Simulation summary

compound, space group, system, method, remark, result
ScCoSn4, Fmmm, "Rh substituting for Co, 1 in 4", r2SCAN, -, substitution energy -1.46 eV
AgCuPt3Ti, Pm, -, PET-OMAD-S (machine-learned potential), -, energy of mixing from TiPt3Ag2 and TiPt3Cu2 in the Cmmm structure 15.50 meV/atom
Ta4SrLi3O12, Im-3, "Zn dopant on a Li site, 1 in 6", r2SCAN, -, lattice constant a 7.657 Å; mean distance from the doped site to its 4 nearest neighbours 2.059 Å; change in volume per atom 0.285 %
Cu2Sb-type MnAlGe, P4/nmm, "Sn substituting for Ge, 1 in 8", r2SCAN, -, lattice constant a 3.896 Å; lattice constant c 6.017 Å; mean distance from the doped site to its 9 nearest neighbours 2.736 Å; change in volume per atom 2.639 %
Sc2Mn3Fe, P63/mmc, "neutral Mn-on-Fe antisite, 36-atom cell", AM05, -, density of states within about 0.4 eV of the Fermi level 1.205 states/eV per atom; spin polarisation near the Fermi level 3.02 %; net spin moment of the cell 9.169 μB; largest spin moment on one atom 2.005 μB
Sn2Ti2ZrS10, C2/m, "ultrathin sheet, 1 layer", MACE-MPA-0+D3(BJ) (machine-learned potential), -, cleavage energy 0.47 J/m2
MgZnO2, Pmma, "Hg substituting for Zn (site 1 of 2), 1 in 8", r2SCAN, -, lattice constant a 8.569 Å; lattice constant b 3.034 Å; lattice constant c 6.055 Å; mean distance from the doped site to its 6 nearest neighbours 2.296 Å; change in volume per atom 3.503 %
tantalum dihydride (TaH2), -, "(111)-oriented film, about 10 Å thick, with Cl for the outermost H", PBEsol, -, work function 3.56 eV
In2Rh3Ti, P4/mmm, "Nb dopant on a Ti site, 1 in 4", r2SCAN, -, substitution energy 1.23 eV
aluminum nitride (AlN), R3m, "As dopant on a N site (site 2 of 5), 1 in 35", SCAN, doubtful: it includes the strain energy of another functional's geometry, substitution energy 5.76 eV
MnP-type tungsten phosphide, Pnma, -, HSE12s+SOC, -, density of states within about 0.4 eV of the Fermi level 0.325 states/eV per atom
SnGe11, Pmm2, -, BLYP, -, density of states within about 0.4 eV of the Fermi level 0.047 states/eV per atom
AlGaSeS, P-3m1, "ultrathin sheet, 2 layers", HISS, -, electron affinity 4.29 eV
Ir2Ru3Cu3, P-3m1, -, LDA, -, density of states within about 0.4 eV of the Fermi level 0.841 states/eV per atom
(010) In3Ni7 surface, C2/m, 3.8 Å film, BLYP, doubtful: it includes the strain energy of another functional's geometry, surface energy 0.91 J/m2
Sn2AlBa3O9, P-3m1, "neutral Al interstitial, 30-atom cell, from the pure elements", HSE06, doubtful: it includes the strain energy of another functional's geometry, formation energy -4.35 eV
InCsBr2, C2/c, -, optB86b-vdW, -, theoretical band gap 2.27 eV
Ti3Rh6Fe2Co, C2/m, -, PBEsol, -, mean distance from Co to its 12 nearest neighbours 2.639 Å; mean distance from Fe to its 12 nearest neighbours 2.653 Å
NiMgP, P63/mmc, "B dopant on a P site, 1 in 8", r2SCAN, -, density of states within about 0.4 eV of the Fermi level 0.430 states/eV per atom
AlB3P3As, Pm, "neutral As vacancy, 32-atom cell, from the pure elements", r2SCAN, -, formation energy 2.78 eV
Cu2AgI2Br2, Cmm2, -, r2SCAN, -, lattice constant a 8.041 Å; lattice constant b 8.277 Å; lattice constant c 6.256 Å; density 5.173 g/cm³; mean distance to the nearest neighbour 2.512 Å; mean distance from Ag to its 4 nearest neighbours 2.724 Å
Co4Fe8Si3Ge, P-43m, -, HSE06, -, net magnetic moment 1.67 μB/atom
Al3CrZn2O8, R-3m, "neutral Zn antisite on the Al site, 28-atom cell", r2SCAN, -, net spin moment of the cell 5 μB; largest spin moment on one atom 2.260 μB
NbLaMg2N4, Pmn21, "Ba dopant on a La site, 1 in 4", HSE06, -, theoretical widest gap near the Fermi level 2.608 eV; theoretical gap between filled and empty levels 0.546 eV; net spin moment of the cell 1 μB; largest spin moment on one atom 0.297 μB